Simulation summary

## single Cr atom adsorbed at an A-type, square-microfaceted step of Rh(111)
transition-state theory on RPBE with PBEsol's prefactor results
remark: the same calculation in r2SCAN+rVV10 missed its lab check on barriers; the prefactor is assumed, and may be tenfold off
exchange-mediated step-descent rate per path, 25 °C: 1.3e+06 s⁻¹
exchange-mediated step-descent rate per path, 100 °C: 2.5e+07 s⁻¹
exchange-mediated step-descent rate per path, 250 °C: 7.3e+08 s⁻¹
exchange-mediated step-descent rate per path, 400 °C: 4.7e+09 s⁻¹